We ran HISS on tetragonal AlMoV₄ in P4/mmm, #123 (at 4 GPa) (remark: without LO-TO splitting) and found that its highest zone-center phonon is 366 cm-1.
When Nb3Zn2In in P4/mmm is calculated with PBEsol (remark: without LO-TO splitting), the highest zone-center phonon is 245 cm-1.
We ran PBEsol on Cd2Zn3Se4Te in R3m (remark: without LO-TO splitting) and found that its highest zone-center phonon is 228 cm-1.
When tetragonal Ta₈Si₃Ge in P422, #89 is calculated with PBEsol (remark: without LO-TO splitting), the highest zone-center phonon is 435 cm-1.
We ran PET-OMAD-S (machine-learned potential) on cubic RhYTe in F4̄3m, #216 (remark: without LO-TO splitting) and found that its highest zone-center phonon is 184 cm-1.
We ran PBEsol on tetragonal AgRuNb₂ in P4/mmm, #123 (on the lattice of Nb2RuNi) (remark: without LO-TO splitting) and found that its highest zone-center phonon is 286 cm-1.
When monoclinic Ni₂FeTe₄ in C2/m, #12 (+3% biaxial strain in the (001) plane) is calculated with HSE06 (remark: without LO-TO splitting), the highest zone-center phonon is 228 cm-1.
When NiPdZn2As2 in P-4m2 is calculated with HSE12s (remark: without LO-TO splitting), the highest zone-center phonon is 231 cm-1.
When Zr4CoAg in P4/mmm is calculated with HSE06 (remark: without LO-TO splitting), the highest zone-center phonon is 226 cm-1.
We ran SevenNet-l3i5 (machine-learned potential) on tetragonal SnCaS₂ in P4/mmm, #123 (on the lattice of CaSnSe2) (remark: without LO-TO splitting) and found that its highest zone-center phonon is 146 cm-1.
We ran PET-OMat-S (machine-learned potential) on orthorhombic Pt₅V₃ in Amm2, #38 (remark: without LO-TO splitting) and found that its highest zone-center phonon is 240 cm-1.
When monoclinic Hg₃CdSe₂STe in Cm, #8 is calculated with PBEsol (remark: without LO-TO splitting), the highest zone-center phonon is 246 cm-1.